According to LAK on r²SCAN geometries, an H on metal at an O vacancy holding one H (charge -1; with two electrons trapped on metals) in low-density a-InGaZnO₄ (ρ = 5.53 g/cm³) (remark: such values missed their lab check, which had only other elements; a learned potential made the glass; some sites may ionize in a larger cell; some sites aren't minima in HSE06; some sites include a lasting rearrangement of the glass; most sites are probably less stable than at charge +1) has a site-averaged ²H NMR quadrupolar coupling magnitude C_Q (29 sites) of 0.066 MHz, a minimum magnitude of the ²H quadrupolar coupling constant C_Q over 29 sites of 0.024 MHz, a highest absolute value of C_Q(²H) across 29 sites of 0.093 MHz, a 1σ dispersion in the magnitude of C_Q (e²qQ/h) for ²H over 29 sites of 0.018 MHz and a site-averaged ²H quadrupolar coupling magnitude abs(C_Q) over 6 sites bonded to 1 Ga of 0.076 MHz.